Computed values

r2SCAN meta-GGA run on regular Si-Si bond with added H and OH near the interface of SiO2 on Si0.5Ge0.5(001) strained to Si, within Si0.5Ge0.5, 1.6 Å from interface no. 1 (remark: one site in one model; a lower structure may be missing; its depth differs with its charge; not checked against measurements) finished: reaction energy for passivation exchanging atoms with gas-phase H2 and O2, Fermi level at mid-gap of Si0.5Ge0.5, exothermic negative = -2.83 eV, passivation reaction energy (negative if exothermic) from H2O (Fermi level at mid-gap of Si0.5Ge0.5) = -0.35 eV